Formula; Case; Theory; Remark; Trap energy ET − EV for the +1/0 transition, referenced to the Si valence band [eV]; E_CBM(Si) − ε(+1/0) [eV]; (+1/0) charge transition level above the VBM of amorphous SiO2 [eV]; E_CBM(a-SiO2) − ε(+1/0) [eV]; Trap energy ET − EV for the 0/-1 transition, referenced to the Si valence band [eV]; E_CBM(Si) − ε(0/-1) [eV]
SiO2/Si(111) interface (model 2); Si dangling bond (backed by three Si, a centre of the Pb family) near the interface, z = 1.1 Å into Si, with z = 0 at interface 2; HSE06 hybrid DFT; "one site in one model; this method failed its lab check"; 0.14; 0.99; 3.73; 3.74; 0.99; 0.13